Simulation summary

Within HSE06, a •Si≡C3 center with O added close to the SiO2/4H-SiC{0001} interface of model 3 (depth 0.7 Å in the 4H-SiC, SiO2 on Si-face (0001), interface 1) (remark: one site in one model; the site was built around H, so may be tight; a lower structure may be missing; the passivant also bonds to other atoms; the defect moves or rebonds away from this site; not checked against measurements) is found to have a binding energy (positive if bound) relative to a free O atom (charge +1 before and after) of 3.26 eV and a binding energy (positive if bound) relative to a free O atom (Fermi level at the VBM of 4H-SiC) of 3.26 eV.